1. Sr₂ScAlO₆ (Fm3̄m): HSE average DOS within approximately ±0.2 eV of the Fermi level 0.419 states/eV per atom